Task: estimate the DFT-r2SCAN result for As on B's site in cubic BAs in F-43m (charge 0) (remark: such values missed their lab check, which had only other elements).
Answer: B 1s binding-energy shift from the defect-free crystal in the initial-state approximation (average of 3 atoms 3.4 Å from the defect center) 0.11 eV, initial-state ΔEB(B 1s) w.r.t. perfect crystal (avg. of 6 atoms at r = 3.5 Å from defect center, lower-valued of 2 site types at this r) 0.10 eV and average initial-state B 1s core-level shift (CLS, binding-energy scale) from pristine bulk for 3 atoms in the shell 3.5 Å from the defect center, higher in value of the shell's 2 environments 0.18 eV

Q: What does DFT-r2SCAN give for the N_i defect in c-boron nitride (q = -1) (remark: such values missed their lab check, which had only other elements)?
A: The B 1s binding-energy shift from the defect-free crystal in the initial-state approximation (average of 2 atoms 1.4 Å from the defect center) is -1.75 eV, the B 1s binding-energy shift from the defect-free crystal in the initial-state approximation (average of 2 atoms 2.2 Å from the defect center) is -1.73 eV and the B 1s binding-energy shift from the defect-free crystal in the initial-state approximation (average of 2 atoms 2.5 Å from the defect center) is -0.53 eV.